Within r2SCAN, monoclinic In₃AlP₃Sb (#8) is found to have a lowest optical-branch frequency at the BZ center (negative for an imaginary mode) of 40.09 cm^-1.
tetragonal LaCu₂HgSi (#107) was studied in HSE06, where its lowest optical-branch frequency at the BZ center (negative for an imaginary mode) equals 52.00 cm^-1.
Within PET-OMAD-S (machine-learned potential), CaSc3 (P-6m2) is found to have a lowest optical-branch frequency at the BZ center (negative for an imaginary mode) of 65.72 cm^-1.
trigonal PtPbBiO₆ (#149) (-1.2% biaxial strain in the (0001) plane) was studied in PBEsol, where its lowest optical-branch frequency at the BZ center (negative for an imaginary mode) equals 67.00 cm^-1.
monoclinic La₃Bi₆SbAs₂ (#12) (-0.5% biaxial strain in the (010) plane) was studied in PET-OMat-S (machine-learned potential) (remark: doubtful: it relaxed to a cell whose proportions differ from the given one's by over 8%), where its lowest optical-branch frequency at the BZ center (negative for an imaginary mode) equals 17.22 cm^-1.
Within HSE12s, LaRuSi3 (I4mm) is found to have a lowest optical-branch frequency at the BZ center (negative for an imaginary mode) of 143.6 cm^-1.
trigonal BaIrSiO₆ (#149) (-2% uniaxial strain along [11-20]) was studied in SevenNet-l3i5 (machine-learned potential), where its lowest optical-branch frequency at the BZ center (negative for an imaginary mode) equals 82.29 cm^-1.
monoclinic Li₅TlO₄ (#10) was studied in SevenNet-l3i5 (machine-learned potential), where its lowest optical-branch frequency at the BZ center (negative for an imaginary mode) equals 57.35 cm^-1.
trigonal PbAg₂S₂ (#164) was studied in PET-MAD-S 1.6 (machine-learned potential), where its lowest optical-branch frequency at the BZ center (negative for an imaginary mode) equals 46.78 cm^-1.
Within EAM (force field), monoclinic WMo₅ (#12) is found to have a lowest optical-branch frequency at the BZ center (negative for an imaginary mode) of 147.0 cm^-1.
Within r2SCAN, cubic KSrRhH₆ (#216) (+2% biaxial strain in the (110) plane) is found to have a lowest optical-branch frequency at the BZ center (negative for an imaginary mode) of 110.2 cm^-1, a mean high-frequency relative permittivity of 3.351 and an orientationally averaged refractive index in the long-wavelength limit of 1.831.
Within PBEsol, CsCl-type AuMg (+1.5% biaxial strain in the (001) plane) is found to have a lowest optical-branch frequency at the BZ center (negative for an imaginary mode) of 199.2 cm^-1.